Compound & Case & Theory & Remark & Offset of the highest occupied level from that of the polar Pca2_1 film, aligned at the anions [eV] & Anion-aligned conduction band edge, with the polar Pca21 film's conduction band edge as zero [eV] \\
\hline
Pca2₁ ZrO2 with 6.25% Ga on cation sites, compensated by vacancies on 1.56% of O sites & epitaxially strained to the (001) plane of the polar phase at +1% biaxial strain, in its own lowest-energy orientation, single Zr30Ga2O63 SQS & HSE06 on r²SCAN+rVV10 geometries & not checked against measurements & -0.01 & 0.02 \\
Gd-doped monoclinic Hf0.5Zr0.5O2 (P21/c) with Gd on 12.5% of cation sites and charge-compensating vacancies on 3.12% of O sites & epitaxially strained to the (001) plane of the polar phase at -2% biaxial strain, in its own lowest-energy orientation, single Hf14Zr14Gd4O62 SQS & HSE06 on r²SCAN+rVV10 geometries & not checked against measurements; 4f levels left out & -0.09 & -0.19 \\